Calculations on In2GaAlN4 (space group Cm) (+1.5% uniaxial strain along [100]) with DFT (PBE) yield a hole effective mass (harmonic mean over directions) of 0.269 m₀, a strain energy Es of 1.800 meV per atom and a uniaxial stress σ (positive in tension) of 2.943 GPa.